Within HSE, a gold–hydrogen defect pair (Au_Si–H_i) in diamond cubic Si [Fd-3m, no. 227] (charge 0, spin 1, about Cs symmetry, nucleus: Si with 4 Si at 2.36 Å, 5.97 Å from the atom with the most spin, mean of 2 alike) (remark: the ground state is unsure) is found to have a net spin within the atom's Voronoi cell of 0.034 electrons, a net s-electron spin within the atom's projector augmented-wave sphere of 0.003 electrons, an integrated p spin density inside the atomic PAW sphere of 0.014 electrons and a d contribution to the site's PAW-sphere spin magnetisation of 0.001 electrons.
A carbon–hydrogen defect pair (C_N–H_i) in β-N4Si3 (charge -1, spin 1/2, on the N site with 3 Si at a mean 1.74 Å, about Cs symmetry, nucleus: Si with 4 N at 1.70 to 1.73 Å, 3.12 Å from the atom with the most spin) was studied in PBEsol on HSE06 geometries (remark: this charge is never the stable one), where its net spin within the atom's Voronoi cell equals 0.029 electrons.
Within DD-PBE0 on HSE06 geometries, Si on C's site next to a vacancy of C in 4H-SiC [P63mc] (4H polytype, charge +1, spin 1/2, on the quasi-cubic site of C and the quasi-cubic site of C, about C1 symmetry, nucleus: Si with 3 C at 1.84 to 1.88 Å, with the most spin) is found to have a net spin within the atom's Voronoi cell of 0.211 electrons.
Within HSE, Zn on Si's site in Si2N2O [Cmc21] (charge +1, spin 3/2, about C1 symmetry, nucleus: Si with 1 O at 1.61 Å and 3 N at 1.70 to 1.75 Å, 3.36 Å from the atom with the most spin, mean of 3 alike) (remark: not fully relaxed) is found to have a net spin within the atom's Voronoi cell of 0.000 electrons, a net s-electron spin within the atom's projector augmented-wave sphere of -0.003 electrons, an integrated p spin density inside the atomic PAW sphere of -0.008 electrons and a d contribution to the site's PAW-sphere spin magnetisation of 0.004 electrons.